Al3 As4 In2 Sb1 (space group No. 8) by MACE-MPA-0 (machine-learned potential) => shear modulus (Hill average) 25.12 GPa, Young's modulus (Hill average) 65.96 GPa, Poisson's ratio (Hill average) 0.313, Vickers hardness (empirical estimate) 3.793 GPa, longitudinal speed of sound in a polycrystal 4.496 km/s, transverse speed of sound in a polycrystal 2.346 km/s